Computed values

Calculations on a Cl atom (in Cl3Si; bonded to Si) of the adsorbed product of the step O-H* + SiCl4 → O-SiCl3* + HCl on hydroxylated (-111) surface of monoclinic HfO<sub>2</sub> with 2.3 terminal and 2.3 bridging OH groups per nm² (0.76 nm⁻² coverage) with r2SCAN ΔSCF on r2SCAN+rVV10 geometries (remark: not checked against measurements; the product may have lower forms) yield a core-level Cl 2p3/2 binding-energy shift (relative to Cl bonded to Si in gaseous SiCl4) of -3.27 eV, an initial-state part of the Cl 2p3/2 shift (relative to Cl bonded to Si in gaseous SiCl4) of -2.10 eV and a final-state (screening) part of the Cl 2p3/2 shift (relative to Cl bonded to Si in gaseous SiCl4) of -1.17 eV.
With r2SCAN+rVV10 with PBEsol's Born charges and ε∞, we obtain for the 8-formula-unit SrTiO<sub>3</sub> perovskite supercell with 7 Ba substituted for Sr (single SQS cell clamped at its stress-free shape and volume, R3m space group, pseudocubic setting with a ≤ b ≤ c, one domain, T = 0 K) (remark: this method missed its lab check; the field probably drives it into or near another form; the cell is polar, so this may be a frozen ferroelectric's response; omits the quantum motion that keeps real SrTiO3 non-polar) a permittivity between fields of ±1 MV/cm (along c) of 70.5, a polarization induced by 1 MV/cm (along c, in the stiffer sense) of 4.24 μC/cm², an energy density stored at 1 MV/cm (along c, in the stiffer sense) of 2.01 J/cm³, a polarization induced by 1 MV/cm (along c, in the softer sense) of 8.06 μC/cm² and an energy density stored at 1 MV/cm (along c, in the softer sense) of 4.86 J/cm³.
Calculations on the gas-phase ion-pair formation e⁻ + ZnMeF → ZnF⁻ + CH3⁺ + e⁻ with PBE0-D3(BJ)//ωB97X-D3(BJ) (remark: not checked against measurements) yield a thermochemical threshold energy at 0 K of 11.28 eV.
Calculations on the gas-phase dissociative ionization e⁻ + Zr(MeCp)(OMe) → Zr(OMe)⁺ + MeCp + 2 e⁻ with B2GP-PLYP-D3(BJ)//ωB97X-D3(BJ) (remark: not checked against measurements) yield a thermochemical threshold energy at 0 K of 10.50 eV.
With RPBE//r2SCAN+rVV10, we obtain for the removal of one surface atom as GaBr3(g) on reconstructed, initially clean β-Ga<sub>2</sub>O<sub>3</sub>(010) slab with 2 Br substituted for each of 2.9 O atoms per nm² (surface unit cell of 1.37 nm²) (remark: not checked against measurements; a rebuilt layer, which a real surface needn't reach; an upper bound) a removal energy (at the easiest site found, with any ligands taken from the surface) of 1.60 eV.
With scalar-relativistic r2SCAN, we obtain for the isolated neutral S–Rh diatomic system (lowest state found, repulsive part of V(R), classical collision of moving Rh with stationary S, lab-frame projectile energy) (remark: not checked against measurements) a nuclear stopping cross section (at 421 eV) of 549 eV Å², a nuclear stopping cross section (at 1263 eV) of 1060 eV Å², a nuclear stopping cross section (at 4210 eV) of 1850 eV Å² and a nuclear stopping cross section (at 12629 eV) of 2690 eV Å².
With B2GP-PLYP-D3(BJ)//ωB97X-D3(BJ), we obtain for the gas-phase dipolar dissociation e⁻ + Ge(SiH<sub>3</sub>)<sub>3</sub> → Ge(SiH<sub>3</sub>)<sub>2</sub>⁻ + SiH<sub>3</sub>⁺ + e⁻ (remark: not checked against measurements) a thermochemical threshold energy at 0 K of 8.50 eV.
Calculations on gaseous B(allyl)Cl (name: (allyl)chloroboron) with ωB97M-V//ωB97X-D3(BJ) (remark: not checked against measurements) yield an adiabatic electron affinity of 1.56 eV.
With r2SCAN with HSE06 band edges, we obtain for a Zn-for-Sc substitution in monoclinic Al<sub>7</sub>ScN<sub>8</sub> (Cm, No. 8) (chemically ordered alloy, elemental reservoirs (Δμ<sub>i</sub> = 0 for all species)) (remark: not checked against measurements) a formation energy with Fermi level in mid gap of 3.33 eV and a most stable charge with Fermi level in mid gap of -1 e.
With LAK, we obtain for tetragonal lanthanum diiodide (I4/mmm, No. 139) (r²SCAN geometry) (remark: without dispersion, so weakly bound layers or chains may lie too far apart) a mean Fermi velocity of 4.92 ×10⁵ m/s.
With HSE06 (relaxed in HSE06), we obtain for an interstitial O2 molecule in amorphous InGaZnO4 (cooled at 270 K/ps) (at a site beside a void where it rests at charge 0 as a triplet O2 molecule, with O bonded to no metal, and O bonded to no metal, Fermi level at the conduction band minimum, against O2 gas) (remark: a learned potential made the glass; not checked against measurements, and a related check on crystals missed; without dispersion; one site in one model) a formation energy (charge 0) of 0.49 eV.
Calculations on HfCl4 adsorbed on a full inhibitor layer of butanethiol (bound by BuSH + OH* → C4H9S* + H2O; 3.0 per nm²) on monoclinic ZrO<sub>2</sub>(-111), hydroxylated (4.5 bridging OH per nm²) (1.33 nm² surface unit cell) with transition-state theory on optB88-vdW//r2SCAN+rVV10 (remark: not checked against measurements; with estimated vibrations) yield a Arrhenius activation energy of molecular desorption (250 °C) of 2.25 eV, a log10 of the rate constant of molecular desorption in s⁻¹ (150 °C) of -9.6, a log10 of the rate constant of molecular desorption in s⁻¹ (250 °C) of -4.4 and a log10 of the rate constant of molecular desorption in s⁻¹ (350 °C) of -1.0.
Calculations on a Na-for-As substitution in monoclinic arsenic telluride (4i Wyckoff site, 3 Te neighbours, mean distance 2.66 Å) with r2SCAN+rVV10 yield a Bader charge of the Na atom (defect charge 0) of 0.84 e and a Bader charge of the Na atom (defect charge -2) of 0.83 e.
Calculations on rock-salt Al<sub>0.67</sub>Sc<sub>0.33</sub>N with 18.8% Hf substitution and 6.25% compensating cation vacancies (both per cation site) (σ = 0, single SQS configuration, Al<sub>20</sub>Sc<sub>16</sub>Hf<sub>9</sub>N<sub>48</sub>) with r2SCAN+rVV10 (remark: this method missed its lab check) yield an energy relative to the wurtzite phase of -61.4 meV per formula unit.
Calculations on gaseous MoO(OMe) (name: methoxooxomolybdenum) with ωB97X-D3(BJ) yield a zero-point energy of 1.212 eV, a lowest harmonic wavenumber of 51 cm-1 and a highest harmonic wavenumber of 3122 cm-1.
Calculations on an In atom (bonded to 5 O at 2.07 to 2.32 Å) (the lower in coupling of 2 such) in amorphous 2:1:1 indium-gallium-zinc oxide (melt-quench model no. 7, without defects) with r2SCAN with semicore states (remark: such values missed their lab check, which had only other elements; a learned potential made the glass; the sign means little, as η is near 1) yield a quadrupole coupling C_Q of ¹¹⁵In of 192 MHz.
Calculations on the isolated neutral Hf–Ta diatomic system (lowest electronic state found, classical scattering, repulsive part of the potential, vs. center-of-mass energy) with scalar-relativistic r2SCAN (remark: not checked against measurements) yield a momentum-transfer cross section (at 100 eV) of 4.98 Å², a momentum-transfer cross section (at 300 eV) of 3.39 Å², a momentum-transfer cross section (at 1000 eV) of 2.07 Å² and a momentum-transfer cross section (at 3000 eV) of 1.24 Å².
With ωB97M(2)//PBE0-D3(BJ), we obtain for the gas-phase reaction BMe2(SH) → BMe2 + SH (remark: not checked against measurements) a bond dissociation enthalpy at 298 K of 461.9 kJ/mol.
Calculations on IrH(CO)<sub>2</sub>* → IrH(CO)* + CO* on Ir(111) with optB88-vdW//rev-vdW-DF2 (remark: this method puts whole depositions too far uphill) yield a reaction energy (each species adsorbed separately) of -0.14 eV.
With HSE06 on r2SCAN+rVV10 geometries, we obtain for vacancy-compensated Sr-doped Pca2₁ Hf<sub>0.5</sub>Zr<sub>0.5</sub>O<sub>2</sub>, Sr on 3.12% of cation sites and vacancies on 1.56% of O sites (zero stress, single Zr<sub>16</sub>Hf<sub>15</sub>SrO<sub>63</sub> SQS cell, homogeneous polarization switching with polar and spacer layers interchanged) (remark: not checked against measurements) a switching barrier of 53.2 meV per formula unit.
Calculations on the reaction CC(O)CHCO* → CHC(C)O* + CO* on Rh(211) with r2SCAN+rVV10//rev-vdW-DF2 (remark: not checked against measurements; the slab's lower magnetic state isn't used) yield a reaction energy (each species adsorbed separately) of -0.77 eV.
With r2SCAN+rVV10, we obtain for monoclinic (P21/c) Hf0.75Zr0.25O2 with uncompensated vacancies on 3.12% of the O sites (stress-free, one quasi-random Hf24Zr8O62 cell) (remark: not checked against measurements) a mean static permittivity (at fixed strain) of 18.1, a mean optical permittivity of 5.04, a lowest principal static permittivity (at fixed strain) of 14.9, a middle principal static permittivity (at fixed strain) of 18.7 and a highest principal static permittivity (at fixed strain) of 20.7.
With r2SCAN+rVV10, we obtain for the reaction Hf(NMe2)4 → C8H23HfN4* + H* (by C-H scission; Hf(NMe2)4 = tetrakis(dimethylamido)hafnium) at a full inhibitor layer of bis(dimethylamino)dimethylsilane (bound by SiMe2(NMe2)2 → SiC6H17N2* + ½ H2; 1.9 per nm²), less one molecule per cell, on clean Ru(0001) surface (1.57 nm² surface unit cell) (remark: an unconfirmed saddle) a Bader charge of the reacting Ru atom at the transition state of 0.06 e, a Bader charge of the reacting C atom at the transition state of 0.20 e and a Bader charge of the reacting H atom at the transition state of -0.03 e.
Calculations on Al(CH<sub>3</sub>)<sub>2</sub>Br* dissociation to Al(CH<sub>3</sub>)Br* + CH<sub>3</sub>* on Al<sub>3</sub>Ta(110)-Al with rev-vdW-DF2 (remark: this method missed its lab check; no saddle was found on the path; the top lies below the separated reactants or products) yield an energy of the proposed path's top above the adsorbed reactant of 0.03 eV and an energy of the proposed path's top relative to the gas-phase reactant of -1.53 eV.
Calculations on an aluminum–oxygen divacancy (V<sub>Al</sub>–V<sub>O</sub>) in theta-alumina (charge -2, spin 1/2, on the Al site with 4 O at a mean 1.77 Å and the O site with 3 Al at a mean 1.83 Å, about Cs symmetry, nucleus: O with 4 Al at 1.80 to 2.06 Å, 1.93 Å from the atom with the most spin, mean of 2 alike) with r2SCAN on HSE06 geometries yield a quadrupole coupling eQVzz/h of ¹⁷O of -0.86 MHz and a net spin on the atom (in its Voronoi cell) of 0.042 electrons.
With hybrid DFT (HSE06), we obtain for Zn on Si's site in diamond cubic Si (Fd-3m) (charge 0, spin 1, about C3v symmetry, nucleus: Si with 4 Si at 2.33 to 2.36 Å, 3.95 Å from the atom with the most spin, mean of 3 alike) (remark: the ground state is unsure; sensitive to the k-mesh) a net spin on the atom (in its Voronoi cell) of 0.010 electrons, a net s spin on the atom (in its PAW sphere) of -0.001 electrons, a net p spin on the atom (in its PAW sphere) of 0.002 electrons and a net d spin on the atom (in its PAW sphere) of 0.002 electrons.
Calculations on Cr in an interstitial position in 1T-hafnium disulfide (P-3m1, No. 164) with DD-RSH-CAM (remark: this charge state isn't settled) yield a distance from the Cr atom to its nearest neighbour, S (charge +3) of 2.45 Å and a distance from the Cr atom to its nearest neighbour, S (charge +2) of 2.50 Å.
With transition-state theory on PBEsol with r2SCAN+rVV10's prefactor, we obtain for one Cu atom adsorbed on two Ta monolayers grown pseudomorphically on Mo(110) (remark: not checked against measurements; the added element's arrangement is assumed) a rate per path of hopping in the easiest direction (25 °C) of 8.3e+06 s⁻¹, a rate per path of hopping in the easiest direction (100 °C) of 9.2e+07 s⁻¹, a rate per path of hopping in the easiest direction (250 °C) of 1.4e+09 s⁻¹ and a rate per path of hopping in the easiest direction (400 °C) of 6.4e+09 s⁻¹.
Calculations on bis(cyclopentadienyl)ruthenium adsorbed on TiN(111) + 1 ML O (next-layer N sites) + 1/3 ML H (on O) (0.93 nm² surface unit cell) with r2SCAN+rVV10 yield a shortest distance from the molecule's Ru to the surface's H of 2.69 Å and a net Bader charge of the adsorbed molecule of 0.03 e.
With r2SCAN ΔSCF on r2SCAN+rVV10 geometries, we obtain for an O atom (bonded to Mo) of intact adsorbed MoOCl4 on (0001) face of low quartz (α-SiO<sub>2</sub>), terminated by geminal silanols at 9.7 per nm² (0.70 nm⁻² coverage) (remark: not checked against measurements; less sure, as electrons probably drifted into a level that the hole pulls down) a core-level O 1s binding-energy shift (relative to O bonded to Mo in gaseous MoOCl4) of -1.00 eV and a final-state (screening) part of the O 1s shift (relative to O bonded to Mo in gaseous MoOCl4) of -0.83 eV.
Calculations on 1/2[1-10](111) slip in cubic boron phosphide (F-43m, No. 216) (cut between bilayers, i.e. shuffle set) with DFT (r2SCAN) yield a slip vector length of 3.208 Å.
Calculations on the substitution of C<sub>2</sub>H<sub>2</sub>N<sub>3</sub>⁻ for H<sub>2</sub>O in aqueous [Co(H<sub>2</sub>O)<sub>6</sub>]³⁺ to form [Co(C<sub>2</sub>H<sub>3</sub>N<sub>3</sub>)(OH)(H<sub>2</sub>O)<sub>4</sub>]²⁺ (ligand, in any protonation state: 1,2,4-triazole) with PBE0-D3(BJ)/SMD//B3LYP-D4 with no outer waters (remark: the same calculation in ωB97M-V/SMD missed its lab check; the method's mean absolute error on like measurements is 8.8 log units) yield a log10 of the binding constant at 25 °C of 28.2.